{"compound": "Sr2HfTiO6", "space_group": "Amm2, no. 38", "system": "-2.4% uniaxial strain along [100]", "method": "r2SCAN meta-GGA", "longest Sr bond length in the first coordination shell [Å]": 3.136, "average transverse strain [%]": 0.746}
{"compound": "Ba2SrTi3O9", "space_group": "Amm2, no. 38", "system": "-0.75% uniaxial strain along [100]", "method": "r2SCAN meta-GGA", "longest Sr bond length in the first coordination shell [Å]": 2.983, "average transverse strain [%]": 0.295}
{"compound": "BaSrZr2O6", "space_group": "Imm2, no. 44", "method": "r2SCAN meta-GGA", "longest Sr bond length in the first coordination shell [Å]": 2.679}
{"compound": "SrTaP2Cl", "space_group": "Ima2, no. 46", "system": "+3.6% biaxial strain in the (001) plane", "method": "DFT (PBEsol)", "longest Sr bond length in the first coordination shell [Å]": 3.661, "ε_⊥ (normal to the (001) plane) [%]": -5.003}
{"compound": "SrMgH4", "space_group": "Cmc2_1, no. 36", "method": "DFT (PBE)", "longest Sr bond length in the first coordination shell [Å]": 2.794}
{"compound": "ordered Ba0.5Sr0.5Al4", "space_group": "Cmmm, no. 65", "system": "-1.6% uniaxial strain along [100]", "method": "DFT (PBE)", "longest Sr bond length in the first coordination shell [Å]": 3.611, "average transverse strain [%]": 0.306}
{"compound": "Sr2Pd2In", "space_group": "C2/c, no. 15", "system": "-0.8% uniaxial strain along [001]", "method": "r2SCAN meta-GGA", "longest Sr bond length in the first coordination shell [Å]": 3.884}
{"compound": "brownmillerite-type Sr2In2O5", "system": "+0.8% uniaxial strain along [100]", "method": "r2SCAN meta-GGA", "longest Sr bond length in the first coordination shell [Å]": 2.817, "average transverse strain [%]": -0.265}
{"compound": "Sr5Sb3O12", "space_group": "P-1", "system": "-1.6% uniaxial strain along [010]", "method": "DFT (PBE)", "longest Sr bond length in the first coordination shell [Å]": 3.097, "average transverse strain [%]": 0.502}
{"compound": "SrCaTa2O6", "space_group": "Imm2, no. 44", "system": "-2.4% biaxial strain in the (001) plane", "method": "r2SCAN meta-GGA", "longest Sr bond length in the first coordination shell [Å]": 3.295, "ε_⊥ (normal to the (001) plane) [%]": 2.118}
{"compound": "SrCu2O3", "space_group": "Cmmm, no. 65", "system": "-1.2% biaxial strain in the (010) plane", "method": "r2SCAN meta-GGA", "longest Sr bond length in the first coordination shell [Å]": 2.635, "ε_⊥ (normal to the (010) plane) [%]": 0.762}
{"compound": "SrFePt", "space_group": "Imma, no. 74", "system": "-1.2% uniaxial strain along [100]", "method": "DFT (PBEsol)", "longest Sr bond length in the first coordination shell [Å]": 3.426, "average transverse strain [%]": 0.398}
{"compound": "CsRbSr2Cl6", "space_group": "Amm2, no. 38", "system": "-1% biaxial strain in the (001) plane", "method": "r2SCAN meta-GGA", "longest Sr bond length in the first coordination shell [Å]": 2.921, "ε_⊥ (normal to the (001) plane) [%]": 1.569}
{"compound": "Sr2Bi2O4BrCl", "space_group": "Amm2, no. 38", "system": "-1.5% biaxial strain in the (001) plane", "method": "DFT (PBE)", "longest Sr bond length in the first coordination shell [Å]": 2.491, "ε_⊥ (normal to the (001) plane) [%]": 1.186}
{"compound": "SrAg2", "space_group": "Imma", "system": "+2% biaxial strain in the (001) plane", "method": "DFT (PBE)", "longest Sr bond length in the first coordination shell [Å]": 4.240, "ε_⊥ (normal to the (001) plane) [%]": -1.814}
{"compound": "Sr2HfRuO6", "space_group": "C2/m, no. 12", "system": "+1% biaxial strain in the (001) plane", "method": "DFT (PBE)", "longest Sr bond length in the first coordination shell [Å]": 3.135, "ε_⊥ (normal to the (001) plane) [%]": -0.896}